## native oxide of Co metal (wurtzite CoO(0001) model, 5.7 bridging OH groups per nm²), reaction OH* + Hacac → acac* + H2O (Hacac = acetylacetone (enol)), supercell area 1.40 nm², p_gas = 10 Pa
transition-state theory on optB88-vdW//r2SCAN+rVV10 results
remark: r2SCAN+rVV10 missed its lab check on sticking probabilities; this method nearly closes the oxide's gap
Arrhenius activation energy of the surface reaction starting from the adsorbed state at 250 °C: 0.14 eV
log10 of the rate constant from the adsorbed state in s⁻¹ at 250 °C: 11.3
log10(k_−1/s⁻¹) for the reverse step at 250 °C: 5.2
log10 of the reactive uptake coefficient at 250 °C: -0.2

## gaseous B(vinyl)3, name: trivinylborane
binary-encounter-Bethe (BEB) theory on Hartree-Fock orbitals with an ωB97M-V threshold results
remark: not checked against measurements
k_ion (Maxwellian electrons, k_BT = 2 eV): 4.3e-16 m³/s
k_ion (Maxwellian electrons, k_BT = 3 eV): 3.4e-15 m³/s
k_ion (Maxwellian electrons, k_BT = 5 eV): 2.2e-14 m³/s
k_ion (Maxwellian electrons, k_BT = 10 eV): 1.1e-13 m³/s

## TiN(001)/a-Al₂O₃/TiN(001) stack with 5.2 extra O atoms per nm², mean line of the regular Al atoms 3 to 5.5 Å from the metal in the amorphous Al2O3 in a stack
PBEsol ΔSCF on r2SCAN geometries results
remark: one small model of the interface; the stack has a lower, rebuilt form; the oxide's binding energies are probably too high
XPS binding energy of Al 2p with respect to the Fermi level, calibrated to a single experimental line: 74.41 eV

## the aqueous oxidation of the Si-H bond of Si(AsH2)(SiH3)(OH)-H (a cluster model of silicon with arsenic) by peracetic acid, 3 further explicit waters, etchant at 1 mol/L, one-step oxidation
B3LYP-D4/C-PCM results
remark: this method missed its lab check
Gibbs free energy at 25 °C of the upper point relative to the lower point (points taken from the ωB97M-V barrier): 94.2 kJ mol⁻¹

## La on Hf's site in a stack of amorphous HfO2 and amorphous SiO2 between TiN(001) electrodes with 1.7 more O per nm², z = 2.9 Å from the electrode's outer plane, interface 1 (with amorphous HfO₂), 1 N + 6 O coordination, 8.6×10¹³ cm⁻²
r2SCAN meta-GGA results
remark: one site in one model; includes a wider rearrangement of the stack; not checked against measurements
formation energy for an electron chemical potential equal to the electrode Fermi level, using double-hcp La and hcp Hf as elemental references: 0.81 eV

## a-SiO₂ (4.1 OH/nm²), dichlorobis(cyclopentadienyl)hafnium adsorbed on a full inhibitor layer of (dimethylamino)trimethylsilane (bound by SiMe3(NMe2) + H* → SiC3H9* + C2H7N; 2.8 per nm²), simulation cell cross-section 1.45 nm²
optB88-vdW//r2SCAN+rVV10 results
remark: not checked against measurements; one patch of a glass that a learned potential made; the slab has a lower form
molecular adsorption energy (negative if bound): -0.85 eV

## Si atom adsorbed on Mo(110) at a Br precoverage of 6.2 nm⁻², cell cross-section 1.12 nm^2
rev-vdW-DF2 results
remark: this method missed its lab check on clean surfaces
E_form using SiH₄ gas and H₂ gas as references: -0.55 eV
ΔE_ads relative to the clean surface (positive = weaker adsorption): 0.60 eV

## AlCl₃ adsorption on SH- and H-covered Ge(100)-2×1, one SH and one H per dimer, all SH on the same side of the row, undissociated, 0.78 molecules/nm²
RPBE-D3//r2SCAN+rVV10 results
remark: not checked against measurements
binding energy relative to ½ Al₂Cl₆ (negative = more stable than ½ Al₂Cl₆): -0.69 eV